First-principles data

crystal; system; theory; remark; result
amorphous HfO2 with 6.7 OH per nm²; "reaction Hf(NEtMe)4 → HfC12H32N4(H)* (in which the surface's O-H bond parts, with what it took from the surface in brackets; Hf(NEtMe)4 = tetrakis(ethylmethylamido)hafnium) at a full inhibitor layer of (dimethylamino)trimethylsilane (bound by SiMe3(NMe2) + H* → SiC3H9* + C2H7N; 2.5 per nm²), 1.19 nm² cell, gas at 10 Pa"; transition-state theory on ωB97M-V//r2SCAN+rVV10; "not checked against measurements; a product has no bond to the surface, and might desorb; an unconfirmed saddle; one patch of a glass that a learned potential made; with estimated vibrations"; log10 of the reverse rate constant in s⁻¹ at 250 °C 12.7
silicon dangling bond back-bonded to three silicon atoms near the interface of Si2N2O with Si(001); 1.0 Å deep in the Si from interface 2, EF = Ev(Si), H2-molecule reservoir; HSE06 hybrid DFT; "one site in one model; not checked against measurements"; "defect formation energy from the H-passivated site, charge state +1 1.05 eV; defect formation energy from the H-passivated site, charge state 0 1.02 eV; defect formation energy from the H-passivated site, charge state -1 1.95 eV"